First-principles data

At the DFT (LDA) level, CaRhZn₅ (space group P4/mmm, No. 123) shows a DOS near EF (about ±0.2 eV) of 0.476 states/eV per atom.
According to DFT (LDA), NiAlP (space group F4̄3m, No. 216) has a DOS near EF (about ±0.2 eV) of 0.180 states/eV per atom, an average Fermi velocity of 4.912 10⁵ m/s, a shear modulus (VRH average) of 53.19 GPa, an E_Hill of 143.4 GPa, a C11 of 196.0 GPa and a C12 of 137.3 GPa.
According to DFT (LDA), CaAl₂SiSn (space group P3m1, No. 156) (on the lattice of SrAl2SiSn) has a DOS near EF (about ±0.2 eV) of 0.209 states/eV per atom.
At the DFT (LDA) level, BeCu₂SnTe₄ (space group I4̄2m, No. 121) shows a DOS near EF (about ±0.2 eV) of 0.152 states/eV per atom.
According to OFR2, CdSnAsSb (space group R3m, No. 160) (+4.5% uniaxial strain along [0001]) has a DOS near EF (about ±0.2 eV) of 0.081 states/eV per atom, a strain energy of 11.05 meV/atom and a uniaxial normal stress (compression negative) of 2.756 GPa.
According to vdW-DF2, LaYSbC2 (space group I4mm) (remark: doubtful) has a DOS near EF (about ±0.2 eV) of 0.501 states/eV per atom.
According to DFT-HSE06, ZrTiAu8 (space group P4/m) (remark: doubtful) has a DOS near EF (about ±0.2 eV) of 0.305 states/eV per atom.
According to optPBE-vdW, B2 RhAl (space group Pm-3m) has a DOS near EF (about ±0.2 eV) of 0.341 states/eV per atom and an average Fermi velocity of 4.986 10⁵ m/s.
According to DFT (LDA), Co₂NiAl₃ (space group C2/m, No. 12) (-1.5% biaxial strain in the (001) plane) has a DOS near EF (about ±0.2 eV) of 0.424 states/eV per atom.
At the BLYP level, Y₂ZrAg₃ (space group P3̄m1, No. 164) (on the lattice of Y2ZrRh3) shows a DOS near EF (about ±0.2 eV) of 1.077 states/eV per atom.
At the SCAN level, 1T-palladium diselenide (-1% uniaxial strain along [0001]) shows a DOS near EF (about ±0.2 eV) of 0.363 states/eV per atom and an average Fermi velocity of 5.046 10⁵ m/s.
At the r²SCAN+rVV10 level, CoAl₃ (space group P6₃/mmc, No. 194) shows a DOS near EF (about ±0.2 eV) of 0.175 states/eV per atom.